First-principles data

zincblende Si₀.₅Ge₀.₅, substitutional cadmium on the silicon site, an ordered alloy, charge -1, spin 1/2, about Cs symmetry, nucleus: Ge with 3 Si at 2.37 to 2.38 Å and 1 Cd at 2.63 Å, with the most spin by r2SCAN on HSE06 geometries (remark: sensitive to the k-mesh; the isotropic part lacks core polarization) => ⁷³Ge isotropic HF parameter a -29.4 MHz, uniaxial part (A∥ − A_iso)/2 of the Ge-73 hyperfine tensor -15.0 MHz
diamond-cubic Ge (Fd3̄m), carbon-vacancy complex, at the measured lattice, charge -1, spin 1/2, about Cs symmetry, nucleus: Ge with 4 Ge at 2.44 to 2.45 Å, 6.43 Å from the atom with the most spin by PBEsol on HSE06 geometries (remark: sensitive to the k-mesh; the isotropic part lacks core polarization) => ⁷³Ge isotropic HF parameter a -1.60 MHz, uniaxial part (A∥ − A_iso)/2 of the Ge-73 hyperfine tensor -0.80 MHz
2H-AlN, substitutional germanium on the aluminum site adjacent to substitutional magnesium on the aluminum site, charge -1, spin 1/2, about C1 symmetry, nucleus: Ge with 4 N at 1.90 to 2.00 Å, part of the defect and with the most spin by hybrid DFT (HSE06) (remark: this charge is never the stable one; the isotropic part lacks core polarization) => ⁷³Ge isotropic HF parameter a -516 MHz, uniaxial part (A∥ − A_iso)/2 of the Ge-73 hyperfine tensor -9.36 MHz
tetragonal GeO₂, substitutional osmium on the germanium site, charge +1, spin 3/2, about D2h symmetry, nucleus: Ge with 6 O at 1.84 to 1.91 Å, 2.94 Å from the atom with the most spin, mean of 2 alike by DD-PBE0 on HSE06 geometries (remark: the ground state is unsure; the isotropic part lacks core polarization) => ⁷³Ge isotropic HF parameter a -10.8 MHz, uniaxial part (A∥ − A_iso)/2 of the Ge-73 hyperfine tensor -0.41 MHz
cubic Y2O3 (Ia-3), Ge on Y's site next to Ge on Y's site, charge +1, spin 1/2, on the Y site with 6 O at a mean 2.28 Å and the Y site with 6 O at a mean 2.28 Å, about C1 symmetry, nucleus: Ge with 4 O at 1.77 to 1.81 Å, part of the defect, 3.89 Å from the atom with the most spin by r2SCAN on HSE06 geometries (remark: this charge is never the stable one; the isotropic part lacks core polarization) => ⁷³Ge isotropic HF parameter a -1.13 MHz, uniaxial part (A∥ − A_iso)/2 of the Ge-73 hyperfine tensor -0.08 MHz